Simulation summary

Q: What does rev-vdW-DF2 give for the reaction HfI4(g) + 2 SiH3N(CH3)2(g) → HfSi2(s) + 2 CH3NCH2(g) + 4 H2(g) + 4 I(g) (remark: this method missed its lab check, putting depositions too far uphill)?
A: The electronic reaction energy is 10.31 eV, the reaction free energy with each gas at 1 bar (200 °C) is 6.18 eV, the reaction free energy with each gas at 1 bar (300 °C) is 5.41 eV and the reaction free energy with each gas at 1 bar (400 °C) is 4.64 eV.

Q: What does RPBE//rev-vdW-DF2 give for the reaction Co(EtCp)2(g) + 2 SiCl4(g) + 9 H2(g) → CoSi2(s) + 7 C2H4(g) + 8 HCl(g) (remark: this method missed its lab check, putting depositions too far uphill)?
A: The electronic reaction energy is 4.66 eV, the reaction free energy with each gas at 1 bar (200 °C) is 1.95 eV, the reaction free energy with each gas at 1 bar (300 °C) is 1.28 eV and the reaction free energy with each gas at 1 bar (400 °C) is 0.64 eV.

Task: estimate the RPBE//rev-vdW-DF2 result for the reaction Ru(chd)(CO)3(g) + AlH(CH3)2(g) → RuAl(s) + 1/2 chd(g) + 1/2 C6H6(g) + 3 CO(g) + 2 CH4(g) (chd: 1,3-cyclohexadiene) (remark: this method missed its lab check, putting depositions too far uphill).
Answer: electronic reaction energy -0.79 eV, reaction free energy with each gas at 1 bar (200 °C) -3.25 eV, reaction free energy with each gas at 1 bar (300 °C) -3.74 eV and reaction free energy with each gas at 1 bar (400 °C) -4.22 eV

Q: What does RPBE//rev-vdW-DF2 give for MoI$_{4}$(g) + 4/3 Si$_{3}$H$_{8}$(g) → MoSi$_{2}$(s) + 2 SiI$_{2}$(g) + 16/3 H$_{2}$(g) (remark: this method missed its lab check, putting depositions too far uphill)?
A: The electronic reaction energy is -0.59 eV, the reaction free energy with each gas at 1 bar (200 °C) is -3.42 eV, the reaction free energy with each gas at 1 bar (300 °C) is -3.94 eV and the reaction free energy with each gas at 1 bar (400 °C) is -4.47 eV.

Task: estimate the optB88-vdW//rev-vdW-DF2 result for the reaction Co(iPr-amd)2(g) + 24 N2O(g) → Co(s) + 12 CO2(g) + 4 HCN(g) + 15 H2(g) + 24 N2(g) (iPr-amd: N,N'-diisopropylacetamidinate) (remark: this method missed its lab check, putting depositions too far uphill).
Answer: electronic reaction energy -45.97 eV, reaction free energy with each gas at 1 bar (200 °C) -70.32 eV, reaction free energy with each gas at 1 bar (300 °C) -74.48 eV and reaction free energy with each gas at 1 bar (400 °C) -78.72 eV

Task: estimate the rev-vdW-DF2 result for the conversion of WBr5(g) + 5 SiH(CH3)3(g) into elemental W(s) + 5 SiBr(CH3)3(g) + 5/2 H2(g) (remark: this method missed its lab check, putting depositions too far uphill).
Answer: electronic reaction energy -4.08 eV, reaction free energy with each gas at 1 bar (200 °C) -4.76 eV, reaction free energy with each gas at 1 bar (300 °C) -4.89 eV and reaction free energy with each gas at 1 bar (400 °C) -5.02 eV

Task: estimate the r2SCAN+rVV10//rev-vdW-DF2 result for the gas-to-solid reaction forming one Ni(s) from NiCl$_{2}$(g) and 2/3 NH$_{3}$(g), with 1/3 N$_{2}$(g) and 2 HCl(g) as by-products (remark: this method missed its lab check, putting depositions too far uphill).
Answer: electronic reaction energy -0.41 eV, reaction free energy with each gas at 1 bar (200 °C) -0.84 eV, reaction free energy with each gas at 1 bar (300 °C) -0.89 eV and reaction free energy with each gas at 1 bar (400 °C) -0.94 eV

Q: What does rev-vdW-DF2 give for the reaction Cu(hfac)(vtms)(g) + 1/2 N2H4(g) → Cu(s) + Hhfac(g) + vtms(g) + 1/2 NHNH(g) (Hhfac: hexafluoroacetylacetone (enol), hfac: hexafluoroacetylacetonate, vtms: vinyltrimethylsilane, SiC5H12) (remark: this method missed its lab check, putting depositions too far uphill)?
A: The electronic reaction energy is 0.64 eV, the reaction free energy with each gas at 1 bar (200 °C) is -0.32 eV, the reaction free energy with each gas at 1 bar (300 °C) is -0.50 eV and the reaction free energy with each gas at 1 bar (400 °C) is -0.67 eV.